Computed values

Within DFT (LDA), α-SnO (P4/nmm) is found to have a N(E) within ~0.2 eV of E_F of 0.051 states/eV per atom. Within DFT-r2SCAN, the (11-20) ZrHfCN surface (P3m1) (9.6 Å film) is found to have a workfunction of 3.6 eV. SnGeO4 (P21212) was studied in HSE06@PBE, where its theoretical min. direct gap equals 2.650 eV. A (0001)-oriented slab of TiMgO3 (about 9 Å thick) was studied in LAK, where its valence band maximum below the vacuum level equals 4.6 eV. Li substituting for Ag (next to 4 Ag and 8 In) in Ag3In2Sn (P4/mmm) (8.33% Li) was studied in DFT-PBEsol, where its N(E) within ~0.4 eV of E_F equals 0.344 states/eV per atom. Within DFT-PBE, a neutral Zn-on-Cd antisite (site 2 of 4) in BeCd4Zn3Te8 (Pm) (32-atom cell, from the pure elements) (remark: doubtful: it includes the strain energy of another functional's geometry) is found to have a ΔE_f of -0.3 eV. A two-dimensional (2D) nanosheet of In4Se3S (Cm) (1 layer) was studied in PBEsol+D3, where its theoretical band-gap energy equals 1.6 eV. Within PBE+D3(BJ), the Vac_Ga× defect (site 4 of 4) in Ga4Te2SeS (P3m1) (32-atom cell) is found to have a mean outward NN displacement Δr around the defect of -0.575 Å and a maximum change in position of a host atom of 1.213 Å.